Formula, Case, Theory, Remark, Harmonic adsorption entropy at 250 °C and 1 bar [J/(mol K)]
clean (0001) surface of ruthenium, "methoxo(methyl)bis(methylcyclopentadienyl)hafnium adsorbed, lateral cell area: 1.01 nm²", r2SCAN+rVV10, crowded by its periodic images; the adsorbed molecule has a nearly broken bond, -261